Simulation summary

Ti₂MnB₆ (titanium manganese boride) (R3̄m, rhombohedral) / DFT-PBEsol / v_t (polycrystal) 6.625 km/s / Debye temperature from elastic constants 1079 K